DFT results

Al$_{2}$TiBr$_{8}$ (C2/c, #15) / r²SCAN+U+rVV10 / highest phonon frequency: 458 cm-1 / highest longitudinal phonon frequency at gamma: 458 cm-1 / mean phonon frequency: 156 cm-1 / Debye temperature of the mean phonon frequency: 299 K / widest phonon gap: 130 cm-1 / zero point energy: 28.9 meV/atom
Y$_{2}$MgZrO$_{6}$ (P2$_{1}$/c, #14) / r²SCAN / highest phonon frequency: 696 cm-1 / highest longitudinal phonon frequency at gamma: 695 cm-1 / mean phonon frequency: 340 cm-1 / Debye temperature of the mean phonon frequency: 652 K / widest phonon gap: 0 cm-1 / zero point energy: 63.2 meV/atom
AgPtIrO$_{6}$ (P$\bar{3}$1c, #163) / r²SCAN (remark: may be too low, without LO-TO splitting) / highest phonon frequency: 642 cm-1
GeO (Pmn2$_{1}$, #31) / r²SCAN+rVV10 / highest phonon frequency: 705 cm-1 / highest longitudinal phonon frequency at gamma: 705 cm-1 / mean phonon frequency: 293 cm-1 / Debye temperature of the mean phonon frequency: 562 K / widest phonon gap: 26 cm-1 / zero point energy: 54.5 meV/atom
Ba$_{2}$CuF$_{6}$ (Cmce, #64) / r²SCAN / highest phonon frequency: 552 cm-1 / highest longitudinal phonon frequency at gamma: 552 cm-1 / mean phonon frequency: 210 cm-1 / Debye temperature of the mean phonon frequency: 404 K / widest phonon gap: 45 cm-1 / zero point energy: 39.1 meV/atom
BaZn$_{2}$Al$_{2}$ (I4/mmm, #139) / r²SCAN / highest phonon frequency: 231 cm-1 / mean phonon frequency: 147 cm-1 / Debye temperature of the mean phonon frequency: 283 K / widest phonon gap: 42 cm-1 / zero point energy: 27.4 meV/atom / isochoric specific heat at 298 K: 0.369 J/(g K)
CrSnAsO$_{6}$ (P4$_{2}$nm, #102) / r²SCAN+U / highest phonon frequency: 817 cm-1 / mean phonon frequency: 428 cm-1 / Debye temperature of the mean phonon frequency: 822 K / widest phonon gap: 61 cm-1 / zero point energy: 79.6 meV/atom / isochoric specific heat at 298 K: 0.459 J/(g K)
Y$_{2}$Zr$_{2}$N$_{3}$ (C2/m, #12) / r²SCAN / highest phonon frequency: 529 cm-1 / mean phonon frequency: 292 cm-1 / Debye temperature of the mean phonon frequency: 560 K / widest phonon gap: 97 cm-1 / zero point energy: 54.3 meV/atom / isochoric specific heat at 298 K: 0.362 J/(g K)
Ag$_{3}$NiF$_{7}$ (C2/m, #12) / r²SCAN+U (remark: has imaginary modes; may be too low, without LO-TO splitting) / highest phonon frequency: 507 cm-1
AgScZrS4 (Imma) / r²SCAN / highest phonon frequency: 374 cm-1 / highest longitudinal phonon frequency at gamma: 368 cm-1 / mean phonon frequency: 202 cm-1 / Debye temperature of the mean phonon frequency: 387 K / widest phonon gap: 0 cm-1 / zero point energy: 37.5 meV/atom
Si(SeO3)2 (P21/c) / r²SCAN / highest phonon frequency: 892 cm-1 / mean phonon frequency: 450 cm-1 / Debye temperature of the mean phonon frequency: 862 K / widest phonon gap: 27 cm-1 / zero point energy: 83.6 meV/atom / isochoric specific heat at 298 K: 0.537 J/(g K)
Sr$_{6}$Ge$_{5}$N$_{2}$ (Pmmn, #59) / r²SCAN / highest phonon frequency: 649 cm-1 / mean phonon frequency: 168 cm-1 / Debye temperature of the mean phonon frequency: 323 K / widest phonon gap: 204 cm-1 / zero point energy: 31.3 meV/atom / isochoric specific heat at 298 K: 0.329 J/(g K)
In$_{2}$Se$_{3}$ (Cc, #9) / r²SCAN+rVV10 / highest phonon frequency: 249 cm-1 / highest longitudinal phonon frequency at gamma: 249 cm-1 / mean phonon frequency: 133 cm-1 / Debye temperature of the mean phonon frequency: 255 K / widest phonon gap: 39 cm-1 / zero point energy: 24.7 meV/atom
Pd$_{7}$Se$_{2}$ (P2$_{1}$/c, #14) / r²SCAN / highest phonon frequency: 222 cm-1 / mean phonon frequency: 123 cm-1 / Debye temperature of the mean phonon frequency: 236 K / widest phonon gap: 0 cm-1 / zero point energy: 22.9 meV/atom / isochoric specific heat at 298 K: 0.240 J/(g K)
Pb$_{2}$Te$_{3}$ (C2/c, #15) / r²SCAN+rVV10 / highest phonon frequency: 165 cm-1 / mean phonon frequency: 71 cm-1 / Debye temperature of the mean phonon frequency: 137 K / widest phonon gap: 42 cm-1 / zero point energy: 13.2 meV/atom / isochoric specific heat at 298 K: 0.155 J/(g K)
MgCd4S5 (R3m) / r²SCAN+rVV10 / highest phonon frequency: 394 cm-1 / highest longitudinal phonon frequency at gamma: 394 cm-1 / mean phonon frequency: 190 cm-1 / Debye temperature of the mean phonon frequency: 364 K / widest phonon gap: 0 cm-1 / zero point energy: 35.3 meV/atom